Formula	System	Functional	Remark	Smallest r(I–Ru) to a substrate atom [Å]	Longest adsorbate–surface I–Ru bond [Å]	z coordinate relative to the highest non-hydrogen atom of the slab without adsorbate [Å]
Ru(0001), with a full layer of H in fcc hollows	I atom (bonded to 3 Ru of the surface) of reacted SiI4 (split into I3Si (on Ru) and I (on Ru)), coverage 0.99 per nm²	r2SCAN+rVV10	other products may be lower	2.73	2.76	2.3